Crystal & Case & Method & Remark & Result \\
\hline
bare W(110) surface & reaction Hf(NMe2)4 → C8H23HfN4* + H* (by C-H scission; Hf(NMe2)4 = tetrakis(dimethylamido)hafnium) at a full inhibitor layer of dichlorodimethylsilane (bound by SiMe2Cl2 → SiC2H6* + 2 Cl*; 2.0 per nm²), less one molecule per cell,, 1.48 nm² surface unit cell & optB88-vdW//r2SCAN+rVV10 & not checked against measurements & ΔE$_{TS}$ (vs. separated reactants) -0.72 eV; E$_{TS}$ − E$_{IS}$, with the adsorbed state as initial state (IS) 0.40 eV; inhibitor-induced shift in transition-state energy (inhibited minus uninhibited surface, each at its best site) 2.21 eV; reaction energy before product desorption, relative to the separated reactants -0.99 eV \\
a-MoO$_3$ surface (4.1 OH nm⁻²) representing the native oxide of molybdenum & reaction C6H6N* + H2 → aniline + H* at a full inhibitor layer of aniline (bound by aniline + OH* → C6H6N* + H2O; 2.7 per nm²), 1.46 nm² surface unit cell & HSE06-D3(BJ)//r2SCAN+rVV10 & r2SCAN+rVV10 missed its lab check on layers' densities and losses; a structure isn't fully relaxed; one patch of a glass that a learned potential made & overall energy change of reaction from isolated reactants to isolated products 1.04 eV; ΔE$_{des}$ (gaseous product) 0.67 eV \\
clean, unfunctionalized surface of amorphous Al$_2$O$_3$ & reaction Ru(PhEt)(Et-chd) → Ru(PhEt)* + Et-chd (Ru(PhEt)(Et-chd) = (1-ethyl-1,4-cyclohexadiene)(ethylbenzene)ruthenium), 1.11 nm² supercell, gas pressure 10 Pa & transition-state theory on rev-vdW-DF2//r2SCAN+rVV10 & this method missed its lab check on desorption; one patch of a glass that a learned potential made & −k$_B$ d ln k$_{des}$/d(1/T) of the gaseous product at 250 °C 0.76 eV; 250 °C desorption rate constant of the gaseous product, as log10(k/s⁻¹) 9.4 \\
bare Mo(110) & MoCl5 adsorbed on a full inhibitor layer of iodoethane (bound by EtI → C2H5* + I*; 2.6 per nm²), 1.54 nm² cell & transition-state theory on optB88-vdW//r2SCAN+rVV10 & not checked against measurements; the inhibitors move aside, over an unknown barrier; with estimated vibrations & Arrhenius desorption activation energy of the intact molecule at 400 °C 3.84 eV; log10 of the rate constant for non-dissociative desorption in s⁻¹ at 250 °C -19.0; log10 of the rate constant for non-dissociative desorption in s⁻¹ at 400 °C -10.7; log10 of the rate constant for non-dissociative desorption in s⁻¹ at 550 °C -5.5 \\
NiAl(110) (clean surface) & tetrakis(dimethylamido)hafnium adsorbed on a full inhibitor layer of butanethiol (bound by BuSH → C4H9S* + ½ H2; 6.5 per nm²), less one molecule per cell,, 0.92 nm² surface unit cell & transition-state theory on r2SCAN+rVV10 & not checked against measurements; the reference layer relaxed to a lower form; with estimated vibrations & Arrhenius desorption activation energy of the intact molecule at 250 °C 0.74 eV; log₁₀ of the Arrhenius prefactor for desorption of the intact molecule, in s⁻¹, at 250 °C 19.1; log10 of the rate constant for non-dissociative desorption in s⁻¹ at 150 °C 10.3; log10 of the rate constant for non-dissociative desorption in s⁻¹ at 250 °C 12.0 \\
aminated (001) facet of monoclinic HfO$_2$ with bridge sites occupied by NH$_2$ at 3.8 groups/nm² and OH at 3.8 groups/nm² & reaction C4H9S* → C4H8 + S* + H* at a full inhibitor layer of butanethiol (bound by BuSH + NH2* → C4H9S* + NH3; 3.8 per nm²), 1.06 nm² surface unit cell & transition-state theory on r2SCAN+rVV10 & this method missed its lab check on layers' densities and losses; a higher saddle may lie on the way; other bonds change too; the slab has a lower form; with estimated vibrations & lg(r$_{net}$ / s⁻¹) per site, competing pathways excluded, T = 150 °C -21.0; lg(r$_{net}$ / s⁻¹) per site, competing pathways excluded, T = 250 °C -14.4; lg(r$_{net}$ / s⁻¹) per site, competing pathways excluded, T = 350 °C -9.9; lg(r$_{net}$ / s⁻¹) per site, competing pathways excluded, T = 450 °C -6.6 \\
bare Ru(0001) & (tert-butylimido)tris(dimethylamido)tantalum adsorbed on a full inhibitor layer of (dimethylamino)trimethylsilane (bound by SiMe3(NMe2) → SiC5H14N* + ½ H2; 1.9 per nm²), 1.57 nm² cell, gas at 10 Pa & transition-state theory on r2SCAN+rVV10 & not checked against measurements; with estimated vibrations & lg θ$_{eq}$ for molecular adsorption at 250 °C, with no reactions considered -9.4 \\
bare Cu(110) surface & MoO2Cl2 adsorbed on a full inhibitor layer of aniline (bound by aniline → C6H6N* + ½ H2; 3.7 per nm²), less one molecule per cell,, 1.08 nm² supercell, gas pressure 10 Pa & transition-state theory on r2SCAN+rVV10 & not checked against measurements; with estimated vibrations & lg θ$_{eq}$ for molecular adsorption at 400 °C, with no reactions considered 0.0 \\
TiN(111), with a full layer of O in the places of the next N, and H on one O in three, carrying the product of O-H* + Ru(dmbd)(CO)3 → O-Ru(CO)3(dmbd·H)* & reaction Ru(CO)3(dmbd·H)* + H2 → RuH(CO)3(dmbd·H)* + H* (with that H on an atom that held the fragment), 0.93 nm² cell & r2SCAN+rVV10 & - & atoms-in-molecules (AIM) charge of the reacting O atom at the transition state -1.25 e; atoms-in-molecules (AIM) charge of the reacting Ru atom at the transition state 1.04 e \\
amorphous SiO2 with 4.1 OH per nm² & HfCl4 adsorbed on a full inhibitor layer of phenol (bound by phenol + OH* → C6H5O* + H2O; 4.1 per nm²), less one molecule per cell,, 1.45 nm² cell & r2SCAN+rVV10 & not checked against measurements; one patch of a glass that a learned potential made; the slab has a lower form & ΔE$_{ads}$ for the molecularly adsorbed state (negative = stable) -0.63 eV \\
a-Si$_3$N$_4$ slab terminated by NH$_2$ (4.3 nm⁻²) and NH (4.3 nm⁻²) & bis(hexafluoroacetylacetonato)copper adsorbed, 2.33 nm² supercell, gas pressure 10 Pa & transition-state theory on HSE06-D3(BJ)//r2SCAN+rVV10 & not checked against measurements; a lower, reacted state exists; one patch of a glass that a learned potential made; the slab has a lower form & lg θ$_{eq}$ for molecular adsorption at 250 °C, with no reactions considered -0.5 \\
disordered RuO$_2$/Ru(0001) with 3.8 OH nm⁻², a stand-in for ruthenium's native oxide & reaction Ti(NMe2)4 → Ti(NMe2)3* + NMe2* (Ti(NMe2)4 = tetrakis(dimethylamido)titanium), 1.57 nm² surface unit cell & rev-vdW-DF2//r2SCAN+rVV10 & r2SCAN+rVV10 missed its lab check on barriers; includes a change of the surface's moments; includes a rearrangement of the surface; its electronic state is in doubt; one patch of a glass that a learned potential made; other bonds change too & E$_{TS}$ − E$_{IS}$, with the adsorbed state as initial state (IS) 1.56 eV \\